First-principles data

1. TiSi (space group Pnma), Ar trapped at a vacancy of Si: PBEsol on rescaled r²SCAN geometries (remark: not checked against measurements; the small cell strains the interstitial, raising its energy) base-10 logarithm of the number of vacancies per host atom needed to bind half of the argon atoms at 100 °C -78.7, base-10 logarithm of the number of vacancies per host atom needed to bind half of the argon atoms at 400 °C -43.9, base-10 logarithm of the number of vacancies per host atom needed to bind half of the argon atoms at 800 °C -27.8
2. cubic hafnium mononitride (space group Fm$\bar{3}$m), one Ar atom captured by the Hf monovacancy: r2SCAN meta-GGA (remark: not checked against measurements; the small cell strains the interstitial, raising its energy) base-10 logarithm of the number of vacancies per host atom needed to bind half of the argon atoms at 100 °C -107.5, base-10 logarithm of the number of vacancies per host atom needed to bind half of the argon atoms at 400 °C -59.4, base-10 logarithm of the number of vacancies per host atom needed to bind half of the argon atoms at 800 °C -37.1
3. hexagonal pentatitanium trisilicide (space group P6$_3$/mcm), one Ar atom captured by the Ti monovacancy, lowest-energy Ti site: PBEsol on rescaled r²SCAN geometries (remark: not checked against measurements; includes the vacancy's move to another kind of site) base-10 logarithm of the number of vacancies per host atom needed to bind half of the argon atoms at 100 °C -12.5, base-10 logarithm of the number of vacancies per host atom needed to bind half of the argon atoms at 400 °C -7.7, base-10 logarithm of the number of vacancies per host atom needed to bind half of the argon atoms at 800 °C -5.4
4. Ir (space group Fm-3m), Ar trapped at a vacancy: PBEsol on rescaled r²SCAN geometries (remark: not checked against measurements; the small cell strains the interstitial, raising its energy) base-10 logarithm of the number of vacancies per host atom needed to bind half of the argon atoms at 100 °C -123.7, base-10 logarithm of the number of vacancies per host atom needed to bind half of the argon atoms at 400 °C -68.9, base-10 logarithm of the number of vacancies per host atom needed to bind half of the argon atoms at 800 °C -43.5